According to HSE06@PBE, a sheet of Sn3S4Se2 in Cm (1 layer) (remark: doubtful) has an electron affinity of 4.88 eV.